Simulation summary

a near-interface N dangling bond back-bonded to three Ga for Si3N4 on polar GaN faces (0.9 Å into the GaN from interface 2, the N face, (000-1), of GaN against Si3N4, total charge 0, reaction: N• + H2 → N-H + H) was studied in RPBE (remark: one path at one site in one model; not checked against measurements), where its reaction energy referenced to isolated reactants, with the products fully separated equals 0.29 eV.